Calculated properties

crystal, space group, system, functional, cell volume per atom [Å3/atom]
Tl₂LiInCl₆, P3̄m1, at 2 gigapascals, PBE, 25.2